Calculated properties

Ge2HfRu2Sr (Pmn21), under uniaxial strain of -1% in the [010] direction by PET-OMAD-S (machine-learned potential) => volume 18 Å³/atom
MgSe3Zn2 (Imm2) by LAK (remark: doubtful: it includes the strain energy of another functional's geometry) => formation energy -1.1 eV/atom
Ca2Ni6P5 (I4/mmm), at 4 GPa by r2SCAN => volume 13 Å³/atom
Ni3Sb2Sn2 (C2/m), under uniaxial strain of +1% in the [001] direction by PBE => density of states within about 0.2 eV of the Fermi level 0.438 states/eV per atom, energy relative to the unstrained cell 0.625 meV/atom, uniaxial stress, positive in tension 0.984 GPa
Cu2GaO8Sc3 (R-3m), (11-20) in-plane biaxial strain of +3% by r2SCAN => net magnetic moment 0.1 μB/atom
Ag4SeTe (Pc) by r2SCAN => shortest distance from Te to its first shell of neighbours 2.772 Å, longest distance from Te to its first shell of neighbours 3.203 Å
pyrite-type CdS2 (Pa-3), under uniaxial strain of +1% in the [111] direction by PBEsol => computed smallest direct gap 1.361 eV
CuO2Zn (P-4m2) by SevenNet-0 (machine-learned potential) (remark: without LO-TO splitting) => highest zone-center phonon frequency 451 cm-1